Calculated properties

crystal; symmetry; system; method; remark; specific surface energy [J/m^2]
(101) InCuI4 surface; I-4; -; r2SCAN+rVV10; may be polar; 0.22
(102) CuCa3Sr surface; P2_1/m; -; r2SCAN meta-GGA; -; 0.42
ScAlN2; Pna21; (120) surface; r2SCAN meta-GGA; -; 1.91
(0001) VTi6O12 surface; R-3; -; r2SCAN meta-GGA; -; 0.99
Pd3Hg; I4/mmm; (112) surface; r2SCAN meta-GGA; -; 1.21
LaPdTl; P-62m; (11-21) surface; r2SCAN meta-GGA; -; 0.89
MgCu2Ge2; I4/mmm; (001) surface; r2SCAN meta-GGA; -; 0.86
(0001) Co3Mg2Si surface; R-3m; -; r2SCAN meta-GGA; -; 1.79
(100) Sn2Ca5As6 surface; Pbam; -; r2SCAN meta-GGA; may be polar; 0.64
(100) RhBiTe surface; P2_13; -; r2SCAN+rVV10; -; 0.98
(21-31) Al3Zr4 surface; P6/mmm; -; r2SCAN meta-GGA; -; 1.99
Y4N2Te2S; C2/m; (31-2) surface; r2SCAN+rVV10; -; 0.75
(110) AlCo2 surface; P4/mmm; -; r2SCAN meta-GGA; -; 2.22
(012) Mo3Ti3B4 surface; Amm2; -; r2SCAN meta-GGA; -; 3.42
(211) In2Se2S surface; I4_1md; -; r2SCAN+rVV10; -; 0.46
(001) Bi4B6O15 surface; C2/c; -; r2SCAN+rVV10; -; 0.57
(210) VBaKS4 surface; Pnma; -; r2SCAN+rVV10; -; 0.40
(041) BiZr surface; Cmcm; -; DFT-LDA; -; 1.10
(321) Zn9Cu2Ac surface; I4_1/amd; -; r2SCAN meta-GGA; -; 1.31
(100) Ir3NiSc4 surface; I4/mmm; -; r2SCAN meta-GGA; -; 1.85
(010) IrRhO4 surface; Cmmm; -; r2SCAN meta-GGA; -; 1.43
Pr2Sn3Bi; Amm2; (102) surface; r2SCAN meta-GGA; -; 0.67
(110) AlGaCu2Se2S2 surface; C2; -; r2SCAN meta-GGA; -; 0.49
(010) VNb2C2 surface; C2/m; -; r2SCAN meta-GGA; -; 2.13
(221) Ca2BiO6As surface; Cmc2_1; -; r2SCAN meta-GGA; -; 0.77
(01-15) CoNiLa2O6 surface; R-3; -; r2SCAN meta-GGA; may be polar; 1.43
(001) Al4W11 surface; P4_2/mnm; -; r2SCAN meta-GGA; -; 2.80
(101) OsAl6Lu17O36 surface; P1; -; r2SCAN meta-GGA; may be polar; 1.68
(110) HfSeI surface; P4_2/mmc; -; r2SCAN+rVV10; -; 0.48
(11-1) W2Ba2N5 surface; C2/m; -; r2SCAN meta-GGA; perhaps lowered by a distortion; 0.75
(321) InNb6Ta surface; Pm-3; -; r2SCAN meta-GGA; -; 2.45
(110) BiAu3N20O56 surface; P-1; -; r2SCAN+rVV10; perhaps lowered by a distortion; 0.23